Simulation summary

B1 Be3 N4 O1 P1 in P2_1; r2SCAN+rVV10; mass per unit volume: 3.26 g/cc; E_hull (compound itself excluded from the hull): 56 meV per atom; atomisation energy per atom: 5.92 eV/atom
K2 Pd1 Sb2 in Cmcm; r2SCAN; volume per atom: 33.0 A^3/atom
Ta6RhSe2 in I4/mmm; rev-vdW-DF2; calculated VBM–CBM gap: 0.00 eV
Al1 As1 Ni1 O5 in Pnma; r2SCAN+U; highest magnetic moment on any atom: 1.70 Bohr magnetons; saturation magnetic polarisation J_s: 0.00 T; FM stabilisation energy against the most favourable competing order: -2 meV per magnetic atom
Cd15 O1 Sn1 Te31 Zn16 in Cm; a learned potential, on a structure that the potential relaxed and DFT didn't; V_MLIP (MLIP-relaxed geometry, not DFT-relaxed): 30.35 A^3/atom; formation energy from a machine-learning potential on its own relaxed structure without DFT relaxation: -0.550 eV/atom; machine-learned force field energy above the hull of competing phases (MLFF-optimised geometry, not optimised by DFT): 38 meV per atom
Rb1 S4 Si1 Y1 in P2_1; r2SCAN; magnetization M: 0.00 μ_B/atom
Mg1 O4 Tl2 in P4_122; r2SCAN; E_f: -1.39 eV/atom
Zr2As in P4/nmm; r2SCAN+rVV10; volume per atom: 19.7 A^3/atom